DFT results

formula	space group	theory	result
Y₄LaCa	C2/m	r2SCAN	mean net atomic charge of Ca from Bader analysis 1.01 e; mean net atomic charge of La from Bader analysis -0.29 e
Ir₄Ni₅Si₄	I4/m	r2SCAN	mean net atomic charge of Ni from Bader analysis -0.09 e; mean net atomic charge of Ir from Bader analysis -1.13 e; mean net atomic charge of Si from Bader analysis 1.24 e